First-principles data

When the Σ3 (112)[1-10] symmetric tilt grain boundary in fcc Ag is calculated with r²SCAN (remark: a lower structure may exist), the shortest Ag-Ag distance is 2.78 Å.